PBEsol predicts that the ScAgSe$_2$(010) surface in #19 (9.8 Å thick layer) has a calculated minimum direct energy gap of 1.090 eV.

HSE06 predicts that the (100) surface of CsGaSe2 in C2/c (10.5 Å film) has a specific surface energy of 0.2 J/m².

r²SCAN+rVV10 gives Mg$_5$Sc$_6$Al in #65 an electronic density of states near the Fermi level (within about 0.4 eV) of 0.884 states/eV per atom.

BEEF-vdW predicts that the SrZnO$_2$(100) surface in #62 (14.5 Å thick layer) has an IP of 5.3 eV.

HISS gives the AgP$_3$O$_8$(110) surface in #12 (12.3 Å thick layer) a conduction band minimum below the vacuum level of 2.9 eV.

r2SCAN predicts that a neutral molybdenum-on-selenium antisite (next to 4 Mo) in YMo$_6$Se$_8$ in #148 (30-atom simulation cell, with respect to the elemental phases) has an E$_{form}$ of 4.5 eV.

r2SCAN gives Hf$_2$Nb$_{16}$C$_{15}$ in #12 (intermediate pair) an electronic density of states near the Fermi level (within about 0.4 eV) of 0.301 states/eV per atom and a pair interaction energy (negative = attractive) of 0.030 eV.

PBEsol gives Ca2IrPd3Sn4 in P-4m2 an electronic density of states near the Fermi level (within about 0.4 eV) of 0.454 states/eV per atom.

PBEsol predicts that a lead-on-indium substitution (12-fold site) in Ca$_3$In$_4$Ge$_2$ in #157 (1 of 12 replaced) has a substitution energy E$_{sub}$ of 0.4 eV.

BEEF-vdW predicts that Mg$_2$Pd$_3$AuZn$_{10}$ in #8 has an electronic density of states near the Fermi level (within about 0.4 eV) of 0.293 states/eV per atom.

PET-MAD-S 1.6 (machine-learned potential) predicts that a hafnium-on-yttrium substitution (14-fold site) in Y$_4$RuPt$_3$ in #123 (1 of 16 replaced) has a substitution energy E$_{sub}$ of -0.4 eV.

r2SCAN predicts that a neutral sulfur-on-rhodium antisite in Rh$_3$Bi$_2$S$_2$ in #199 (28-atom simulation cell, with respect to the elemental phases) has an E$_{form}$ of 1.9 eV.

optB88-vdW gives Sr3Pd6Sn3AsP2 in Fmm2 (remark: doubtful: it includes the strain energy of another functional's geometry) a formation energy of -0.8 eV per atom.

PET-OMat-S (machine-learned potential) gives YZn2Ga in P63/mmc a mean atomic volume of 19 A^3/atom.

SevenNet-l3i5 (machine-learned potential) gives Ba4Co4Si3Ge in I4mm (remark: doubtful: it relaxed to a cell whose proportions differ from the given one's by over 8%) a formation energy of -0.5 eV per atom.

LDA (VWN) gives NaLiTa2S4 in P-3m1 an electron band mass of 0.52 m₀.

rVV10 predicts that a two-dimensional crystal of MgSn$_3$O$_4$ in #12 (number of layers: 1) has a conduction band minimum below the vacuum level of 2.9 eV.

PBEsol predicts that a (110)-oriented film of PdNi$_4$ (~8 Å thick ({210} of the parent cubic lattice), outermost Ni replaced by Fe) has a mean NN distance of 2.395 Å, a distance between the outermost atomic planes of 6.967 Å and a substituent–host nearest-neighbor distance in the film of 2.336 Å.

HISS predicts that the (010) surface of BaV2O6 in C2/m (3.7 Å film) has a calculated minimum direct energy gap of 5.079 eV.

r2SCAN predicts that the Cs$_2$AuMnBr$_6$(100) surface in #139 (7.7 Å thick layer) has a conduction band minimum below the vacuum level of 5.3 eV.

r2SCAN predicts that Ca$_3$MgLa$_2$Pt$_4$ in #21 has a D$_{calc}$ of 8.181 g/cm^3, a mean NN distance of 2.876 Å, a lattice parameter a of 6.134 Å, a cell parameter along the b axis of 12.98 Å, a lattice constant c of 6.132 Å and an average distance between Mg and its 8 nearest neighbours of 2.932 Å.

r2SCAN gives the (001) surface of LaPd2Au in Pmma (20.5 Å film) a specific surface energy of 1.0 J/m².

HSE06 gives a neutral Al vacancy (site 1 of 3) in SrY2Al9 in R-3m (48-atom cell, from the pure elements) (remark: doubtful: it includes the strain energy of another functional's geometry) an E$_{form}$ of 1.5 eV.

HISS predicts that Ca11LaAg8Ga4 in I4/mmm has an electronic density of states near the Fermi level (within about 0.4 eV) of 0.521 states/eV per atom.